Simulation summary

According to r²SCAN, NiCaGe2 [Cmcm] has a spin polarisation of the current, negative for the minority spin of 0.00 %, a lowest plasma frequency of any direction of 3.78 eV, a highest plasma frequency of any direction of 5.52 eV, a resistivity times mean free path of 13.9 10⁻¹⁶ Ω m², a resistivity times mean free path, along the best axis of 10.5 10⁻¹⁶ Ω m² and a resistivity times mean free path, along the worst axis of 20.6 10⁻¹⁶ Ω m².

According to r²SCAN, Y6MgNi2 [Immm] has a spin polarisation of the current, negative for the minority spin of 0.00 %, a lowest plasma frequency of any direction of 1.53 eV, a highest plasma frequency of any direction of 1.66 eV, a resistivity times mean free path of 32.0 10⁻¹⁶ Ω m², a resistivity times mean free path, along the best axis of 30.1 10⁻¹⁶ Ω m² and a resistivity times mean free path, along the worst axis of 34.1 10⁻¹⁶ Ω m².

According to r²SCAN, Ti3TaC4 [Pm-3m] has a spin polarisation of the current, negative for the minority spin of 0.00 %, a lowest plasma frequency of any direction of 5.21 eV, a highest plasma frequency of any direction of 5.21 eV, a resistivity times mean free path of 13.2 10⁻¹⁶ Ω m², a resistivity times mean free path, along the best axis of 13.2 10⁻¹⁶ Ω m² and a resistivity times mean free path, along the worst axis of 13.2 10⁻¹⁶ Ω m².

At the r2SCAN+rVV10 level, AuRhBa2 [P63/mmc] shows a spin polarisation of the current, negative for the minority spin of 0.00 %, a root-mean-square Fermi velocity of 3.62 10⁵ m/s, a lowest plasma frequency of any direction of 1.68 eV, a resistivity times mean free path of 54.1 10⁻¹⁶ Ω m², a resistivity times mean free path, along the best axis of 41.7 10⁻¹⁶ Ω m² and a resistivity times mean free path, along the worst axis of 63.7 10⁻¹⁶ Ω m².

At the r²SCAN level, SnRh2As [P21/c] shows a spin polarisation of the current, negative for the minority spin of 0.00 %, a lowest plasma frequency of any direction of 1.48 eV, a highest plasma frequency of any direction of 2.63 eV, a resistivity times mean free path of 54.0 10⁻¹⁶ Ω m², a resistivity times mean free path, along the best axis of 33.4 10⁻¹⁶ Ω m² and a resistivity times mean free path, along the worst axis of 86.0 10⁻¹⁶ Ω m².

At the r²SCAN level, Ta2YLi2O7 [I4/mmm] shows a spin polarisation of the current, negative for the minority spin of 0.00 %, a lowest plasma frequency of any direction of 0.13 eV, a highest plasma frequency of any direction of 3.43 eV, a resistivity times mean free path of 38.8 10⁻¹⁶ Ω m², a resistivity times mean free path, along the best axis of 25.9 10⁻¹⁶ Ω m² and a root-mean-square Fermi velocity of 6.19 10⁵ m/s.

At the GGA-PBEsol level, GaPdY [Pnma] shows a spin polarisation of the current, negative for the minority spin of 0.00 %.

According to r²SCAN, AuRh3Ca2 [R-3m] has a spin polarisation of the current, negative for the minority spin of 0.00 %, a lowest plasma frequency of any direction of 1.82 eV, a highest plasma frequency of any direction of 3.84 eV, a resistivity times mean free path of 19.0 10⁻¹⁶ Ω m², a resistivity times mean free path, along the best axis of 14.5 10⁻¹⁶ Ω m² and a resistivity times mean free path, along the worst axis of 48.0 10⁻¹⁶ Ω m².

At the r2SCAN+rVV10 level, PdTeI [P42/mmc] shows a spin polarisation of the current, negative for the minority spin of 0.00 %, a root-mean-square Fermi velocity of 7.87 10⁵ m/s, a lowest plasma frequency of any direction of 1.23 eV, a resistivity times mean free path of 25.8 10⁻¹⁶ Ω m², a resistivity times mean free path, along the best axis of 9.8 10⁻¹⁶ Ω m² and a resistivity times mean free path, along the worst axis of 142.2 10⁻¹⁶ Ω m².

At the r²SCAN level, Nb4RbHO5 [P4/mmm] shows a spin polarisation of the current, negative for the minority spin of 0.00 %, a lowest plasma frequency of any direction of 0.88 eV, a highest plasma frequency of any direction of 3.17 eV, a resistivity times mean free path of 34.6 10⁻¹⁶ Ω m², a resistivity times mean free path, along the best axis of 24.1 10⁻¹⁶ Ω m² and a resistivity times mean free path, along the worst axis of 260.0 10⁻¹⁶ Ω m².

At the r²SCAN level, CuCaP [P63/mmc] shows a spin polarisation of the current, negative for the minority spin of 0.00 %, a lowest plasma frequency of any direction of 0.32 eV, a highest plasma frequency of any direction of 0.59 eV, a resistivity times mean free path of 535.2 10⁻¹⁶ Ω m², a resistivity times mean free path, along the best axis of 435.2 10⁻¹⁶ Ω m² and a resistivity times mean free path, along the worst axis of 989.9 10⁻¹⁶ Ω m².

According to r²SCAN, Ga4NiCa [Cmcm] has a spin polarisation of the current, negative for the minority spin of 0.00 %, a lowest plasma frequency of any direction of 4.11 eV, a highest plasma frequency of any direction of 6.45 eV, a resistivity times mean free path of 14.0 10⁻¹⁶ Ω m², a resistivity times mean free path, along the best axis of 10.3 10⁻¹⁶ Ω m² and a resistivity times mean free path, along the worst axis of 21.3 10⁻¹⁶ Ω m².

At the r²SCAN level, Zr4CuAl [I422] shows a spin polarisation of the current, negative for the minority spin of 0.00 %, a lowest plasma frequency of any direction of 2.12 eV, a highest plasma frequency of any direction of 2.41 eV, a resistivity times mean free path of 27.2 10⁻¹⁶ Ω m², a resistivity times mean free path, along the best axis of 27.0 10⁻¹⁶ Ω m² and a resistivity times mean free path, along the worst axis of 27.7 10⁻¹⁶ Ω m².

According to r2SCAN+rVV10, Bi2Ga2Sc5 [Cmce] has a spin polarisation of the current, negative for the minority spin of 57 %, a root-mean-square Fermi velocity of 1.64 10⁵ m/s, a lowest plasma frequency of any direction of 0.66 eV, a resistivity times mean free path of 80.4 10⁻¹⁶ Ω m², a resistivity times mean free path, along the best axis of 55.6 10⁻¹⁶ Ω m² and a resistivity times mean free path, along the worst axis of 183.3 10⁻¹⁶ Ω m².

At the r2SCAN+rVV10 level, HfLiSe2 [P-3m1] shows a spin polarisation of the current, negative for the minority spin of 0.00 %, a root-mean-square Fermi velocity of 6.36 10⁵ m/s, a lowest plasma frequency of any direction of 1.86 eV, a resistivity times mean free path of 17.3 10⁻¹⁶ Ω m², a resistivity times mean free path, along the best axis of 12.3 10⁻¹⁶ Ω m² and a resistivity times mean free path, along the worst axis of 89.8 10⁻¹⁶ Ω m².

According to r²SCAN, Ni3Cu4Zn [C2/m] has a spin polarisation of the current, negative for the minority spin of 0.00 %, a lowest plasma frequency of any direction of 4.81 eV, a highest plasma frequency of any direction of 5.55 eV, a resistivity times mean free path of 8.9 10⁻¹⁶ Ω m², a resistivity times mean free path, along the best axis of 7.2 10⁻¹⁶ Ω m² and a resistivity times mean free path, along the worst axis of 10.6 10⁻¹⁶ Ω m².